According to DFT (r2SCAN), CrMn6SnN2 (space group P4/mmm) has a D(EF) of 0.43 per eV per atom.
According to DFT (r2SCAN), Sc₂RhAl (space group P4/mmm, tetragonal) has a D(EF) of 0.53 per eV per atom.